DFT results

We ran GGA-PBEsol on AlYN2 (P4/mmm) and found that its effective mass of electrons is 0.10 m_e.

When WFe2 Laves phase is calculated with GGA-PBE (remark: doubtful), the unit-cell edge length a is 4.666 Å, the length of lattice vector c is 7.779 Å, the density is 13.38 g cm⁻³ and the avg. NN distance rNN is 2.445 Å. As measured, it has a = 4.737, c = 7.694 Å (C14).